Computed values

Calculations on SbP3S6 in Pmc21 with HSE06+D3(BJ) (remark: doubtful: it includes the strain energy of another functional's geometry) yield an energy of mixing ΔE<sub>mix</sub> (reference states: Sb<sub>2</sub>S<sub>3</sub> and P<sub>2</sub>S<sub>3</sub>, both in space group Pnma) of 28.09 meV/atom. With rev-vdW-DF2, we obtain for SbPS3 in Pmn21 (remark: doubtful: the cell and its end members may not have kept one structure) an energy of mixing ΔE<sub>mix</sub> (reference states: Sb<sub>2</sub>S<sub>3</sub> and P<sub>2</sub>S<sub>3</sub>, both in space group Pnma) of 50.00 meV/atom. With rev-vdW-DF2, we obtain for monoclinic Sb<sub>7</sub>PS<sub>12</sub> in Pm (remark: doubtful: the cell and its end members may not have kept one structure) an energy of mixing ΔE<sub>mix</sub> (reference states: Sb<sub>2</sub>S<sub>3</sub> and P<sub>2</sub>S<sub>3</sub>, both in space group Pnma) of 14.73 meV/atom.